Simulation summary

## the reaction Al(CH3CH(CH2)CH3)3Cl* → Al(CH3CH(CH2)CH3)3* + Cl* on Al/Cu-terminated η2-CuAl(001) (axes b < c < a)
harmonic transition-state theory on rev-vdW-DF2 results
remark: this method missed its lab check on barriers
log10(k1/s⁻¹), forward step, T = 200 °C: 6.5
log10(k1/s⁻¹), forward step, T = 300 °C: 7.7
log10(k1/s⁻¹), forward step, T = 400 °C: 8.5

## a shorted capacitor of polar (Pca21) HfO2 (001) between B-ended ZrB2(0001) electrodes, 8 cation planes thick, AlB2-type ZrB2 strained to fit the film, abrupt single-domain model, polarization counted from cubic fluorite
PBEsol with a finer k-mesh on r2SCAN+rVV10 geometries results
remark: the same calculation in HSE06 missed its lab check
hole barrier Φh at the interface with positive bound polarization charge: 1.37 eV

## non-crystalline SiO2 bearing 4.1 surface OH groups per nm², reaction O-H* + O-Sn(iPr)(NMe2)2* → (O)2Sn(iPr)(NMe2)* + HNMe2 (later ligand exchange; following O-H* + Sn(iPr)(NMe2)3 → O-Sn(iPr)(NMe2)2* + HNMe2; the grafted Sn is bonded to one O of the surface), in-plane supercell area of 1.45 nm²
HSE06-D3(BJ)//r2SCAN+rVV10 with a CCSD(T) cluster correction results
remark: r2SCAN+rVV10 missed its lab check on barriers; may be largely strain; one patch of a glass that a learned potential made
activation energy: 0.26 eV
activation barrier for the reverse reaction, starting from the adsorbed products: 0.48 eV
effective activation barrier E_eff (maximum height of any state above any preceding state, desorption included): 0.74 eV

## bulk solid Ga2O3 (C2/m), etch reaction 1/2 Ga2O3(s) + 3 HCl(g) + DME(g) → GaCl3(DME)(g) + 1.5 H2O(g) (DME = 1,2-dimethoxyethane)
HSE06-D3(BJ)//r2SCAN+rVV10 results
remark: only r2SCAN+rVV10 has a lab check's verdict
ΔE_overall per atom removed: -1.13 eV